DFT results

| formula | symmetry | case | functional | remark | largest atomic magnetic moment [μB] |
|---|---|---|---|---|---|
| PtAl | P213 | isolated [110] nanowire with a diameter of 1.5 nm, made, 84 atoms per unit cell, composition Al42Pt42 | PBEsol on rescaled r²SCAN geometries | functionals differ widely on its moments | 0.00 |